DFT results

| crystal | space group | case | method | remark | result |
|---|---|---|---|---|---|
| PdAuSn8 | C222 | -2.25% biaxial strain in the (001) plane, other dimensions held | r2SCAN | doubtful | strain energy 12.47 meV per atom |
| tungsten titanium oxide WTiO4 | Cmmm | [001] axis strained by +2.25%, remaining dimensions unchanged | LDA | doubtful | strain energy 6.821 meV per atom |
| intermetallic MnFe3 | R-3m | +1% (11-20) biaxial strain | PBEsol | doubtful | strain energy 3.012 meV per atom |
| TeSe11 | C2 | +2.4% (001) biaxial strain | PBE+D3(BJ) | - | strain energy 2.334 meV per atom; average in-plane stress (tensile positive) 0.643 GPa |
| ε-FeSi | P213 | +0.8% biaxial strain in the (001) plane | PBEsol | - | strain energy 1.865 meV per atom; average in-plane stress (tensile positive) 3.569 GPa |
| indium selenide InSe | - | sheet, -0.75% in-plane biaxial strain | PET-OMAD-S (machine-learned potential) | - | strain energy 0.828 meV per atom; average in-plane stress σ2D (+ tensile, − compressive) -0.516 N/m |
| yttrium palladium germanide YPd3Ge | P4mm | +1% (001) biaxial strain | PET-MAD-S 1.6 (machine-learned potential) | - | strain energy 1.372 meV per atom; average in-plane stress (tensile positive) 1.178 GPa |
| barium strontium titanium oxide Ba2SrTi3O9 | P4/mmm | [001] axis strained by +1%, remaining dimensions unchanged | MACE-MPA-0 (machine-learned potential) | - | strain energy 1.134 meV per atom; stress along the uniaxial loading direction (positive for tension) 2.782 GPa |
| ordered Sn0.5Ge0.5O2 | Cmmm | under uniaxial strain of -0.75% in the [010] direction | rigid-ion Morse (force field) | - | strain energy 0.886 meV per atom; stress along the uniaxial loading direction (positive for tension) -3.592 GPa |
| rock-salt LiCl | - | +2% biaxial strain in (001), no Poisson relaxation | r2SCAN | - | strain energy 2.757 meV per atom; average in-plane stress (tensile positive) 1.556 GPa |
| epsilon-CoSi | - | under uniaxial strain of -3% in the [110] direction | PET-MAD-S 1.6 (machine-learned potential) | - | strain energy 9.682 meV per atom; stress along the uniaxial loading direction (positive for tension) -10.02 GPa |
| intermetallic CoAu2Cu | C2/m | +2% (100) biaxial strain | EAM (force field) | - | strain energy 8.028 meV per atom; average in-plane stress (tensile positive) 4.257 GPa |
| BaZnOS | Cmcm | +2.4% biaxial strain in the (100) plane | PBEsol | - | strain energy 7.887 meV per atom; average in-plane stress (tensile positive) 2.990 GPa |
| ordered In0.25Ga0.75As0.75Sb0.25 | Amm2 | [010], [100] shear strain component = +3% | PBEsol | - | strain energy 1.607 meV per atom; shear stress σs 0.677 GPa |
| MoO2 | - | sheet, +1% biaxial strain in its plane | SevenNet-0 (machine-learned potential) | - | strain energy 1.506 meV per atom; average in-plane stress σ2D (+ tensile, − compressive) 0.850 N/m |
| Ti3CN2 | C2/m | -3% biaxial strain in (001), no Poisson relaxation | PET-OMat-S (machine-learned potential) | - | strain energy 37.43 meV per atom; average in-plane stress (tensile positive) -21.82 GPa |
| tungsten titanium silicide WTiSi2 | Pm | under uniaxial strain of +0.8% in the [100] direction | PET-MAD-S 1.6 (machine-learned potential) | doubtful: it relaxed to a cell whose proportions differ from the given one's by over 8% | strain energy 0.892 meV per atom; stress along the uniaxial loading direction (positive for tension) 2.496 GPa |
| ordered In0.5GaAl0.5Se3 | R3 | [0001] axis strained by -3%, remaining dimensions unchanged | LDA | - | strain energy 7.873 meV per atom; stress along the uniaxial loading direction (positive for tension) -3.853 GPa |
| BaSiO3 | Amm2 | -2% (001) biaxial strain | PBEsol | doubtful | strain energy 9.068 meV per atom |
| WMoS2Te2 | P3m1 | -0.75% biaxial strain in the (0001) plane | SevenNet-0+D3(BJ) (machine-learned potential) | - | strain energy 1.353 meV per atom; average in-plane stress (tensile positive) -1.477 GPa |
| BaSrTi2O6 | I4mm | +2.4% biaxial strain in the (001) plane | r2SCAN | - | strain energy 13.72 meV per atom; average in-plane stress (tensile positive) 7.380 GPa |
| ordered Ga0.5Al0.5As0.5Sb0.5 | R3m | +2.4% (0001) biaxial strain | PET-OMAD-S (machine-learned potential) | - | strain energy 10.27 meV per atom; average in-plane stress (tensile positive) 2.578 GPa |
| Sn4S7Se | P3m1 | +2.4% biaxial strain in the (0001) plane, other dimensions held | LDA | doubtful: it includes the strain energy of another functional's geometry | strain energy 25.16 meV per atom |
| CuInW2O8 | C2/c | -0.5% biaxial strain in the (001) plane | AM05 | - | strain energy 0.323 meV per atom; average in-plane stress (tensile positive) -0.987 GPa |